First-principles data

ZnHfN2 (P3m1), O substituting for N (6-fold site), 1 in 18
functional: r²SCAN
cell length a: 3.246 angstrom
cell parameter along the c axis: 5.302 angstrom
average nearest-neighbor distance at the 6-coordinate dopant site: 2.322 angstrom
per-atom volume change ΔV/V0: 0.417 %

YSc4Pd5 (P4/mmm), (101) surface, 13.0 Å film
functional: r²SCAN
γ_surf: 1.6 J/m^2

Co4NiAl3 (R3m), (11-20) surface, 6.5 Å film
functional: GGA-PBEsol
γ_surf: 1.9 J/m^2

Mg2LaAu4Zn (R-3m), (10-10) surface, 6.5 Å film
functional: GGA-PBEsol
E_vac − EF: 3.6 eV

AlNb₄C₃ (P6₃/mmc, No. 194), substitutional lithium on the niobium site (LiNb) (3-fold site), 12.5% Li substitution
functional: r²SCAN
remark: doubtful
average nearest-neighbor distance at the 3-coordinate dopant site: 2.172 angstrom

Sn₅SrTe₆ (010) surface (C2/m, No. 12), 20.2 Å thick
functional: SG4
electron affinity (EA): 4.3 eV

zinc-blende ZnS (F-43m, No. 216), substitutional iridium on the zinc site (IrZn), 1-in-16 replacement
functional: vdW-DF2
total spin moment per cell: 3 μ_B
largest local magnetic moment (spin contribution): 1.740 μ_B

MgSO₄ (110) surface (I4₁/amd, No. 141), 9.3 Å thick
functional: HSE
calculated bandgap energy: 7.1 eV

MnB2GeO6 (R-3), neutral O vacancy, 40-atom cell
functional: PBEsol+DMFT
largest long-lived d-shell local moment in the paramagnetic state: 4.879 μ_B
instantaneous d-shell moment (maximum over sites): 4.891 μ_B

Ni₂PdFe₂Mn (P4/mmm, No. 123)
functional: GGA-PBEsol
net spin moment: 1.8 μB per atom

Sn₆Al₂Zn₈Sr₃Ba (Fmm2, No. 42)
functional: r2SCAN+SOC
remark: doubtful: it includes the strain energy of another functional's geometry
formation energy from the elements: -0.4 eV per atom

Al₂In₃P₃Sb₂ (010) surface (Cm, No. 8), 8.4 Å thick
functional: HSE
calculated lowest direct band-gap energy E_dir: 1.923 eV

Ti₃NbHfC₅ (R3m, No. 160), neutral titanium on the niobium site (TiNb), 40 atoms per supercell, pure elements as reference
functional: GGA-PBEsol
formation energy E_f: -0.6 eV

In8Se7S (P3m1), neutral S-on-Se antisite (site 5 of 7), 48-atom cell
functional: HISS
calculated largest energy gap near the Fermi level: 1.497 eV
calculated ε(lowest unoccupied) − ε(highest occupied): 1.497 eV

CdV₂Br₆, substitutional titanium on the vanadium site (Ti_V) in a sheet, 1-in-10 replacement
functional: HISS
VBM depth below vacuum: 6.5 eV

PbCd2STe2 (P3m1), (11-20) surface, 7.0 Å film
functional: GGA-PBEsol
VBM depth below vacuum: 5.1 eV

ZnBaGe, film with its surfaces parallel to the (11-20) planes, thickness ≈ 9 Å, Sr substituted for the outermost Ba
functional: GGA-PBEsol
electron affinity (EA): 3.5 eV

In3Ga2AlAs6 (P2), Pb substituting for In (site 2 of 2), 1 in 6
functional: r²SCAN
cell length a: 5.906 angstrom
lattice parameter b: 5.982 angstrom
cell parameter along the c axis: 9.317 angstrom
average nearest-neighbor distance at the 4-coordinate dopant site: 2.760 angstrom
per-atom volume change ΔV/V0: 1.959 %

Cu₂O₃ (010) surface (Fdd2, No. 43), 5.9 Å thick
functional: LDA+U
electron affinity (EA): 7.0 eV

Cr₂MoW₃ (P4/mmm, No. 123)
functional: r2SCAN+rVV10
formation energy from the elements: 0.1 eV per atom

Sn₂SrRb₂Se₄ (010) surface (C2/m, No. 12), 4.2 Å thick
functional: GGA-PBEsol
γ_surf: 0.3 J/m^2

Al₂GaIn₃P₆ (Pm, No. 6), neutral aluminum on the phosphorus site (AlP) (site 3 of 6), 24 atoms per supercell, pure elements as reference
functional: PET-OMAD-S (machine-learned potential)
formation energy E_f: 3.3 eV

Ba2MnWO6 (I4/mmm), S substituting for O, 1 in 18
functional: GGA-PBEsol
remark: not the ground state
cell length a: 5.913 angstrom
cell parameter along the c axis: 8.095 angstrom
average nearest-neighbor distance at the 2-coordinate dopant site: 2.349 angstrom
per-atom volume change ΔV/V0: 5.556 %

AlGa₂AsS₃ (Cm, No. 8)
functional: HSE
calculated bandgap energy: 2.1 eV